a-InGaZnO4 cooled at a rate of 3 × 10¹² K/s, O atom (bonded to 1 In and 3 Zn; 3.58 Å from the defect) at an O vacancy holding two H (charge +2; as one H on metal and a hydroxyl; the missing O was bonded to 1 In, 1 Ga and 2 Zn; nearest metals Ga at 1.9 Å, Zn at 2.1 Å, Zn at 2.5 Å, In at 2.6 Å and Ga at 3.5 Å) | DFT-r2SCAN (remark: not checked against measurements; a learned potential made the glass; includes a lasting rearrangement of the glass; without the cell's charged background, about 0.2 eV higher per unit of positive charge; with the core hole its sign may differ) | initial-state O 1s binding-energy shift (relative to its element's mean in the defect-free film) 0.38 eV | initial-state O 1s binding-energy shift (relative to the same atom without the defect) 0.84 eV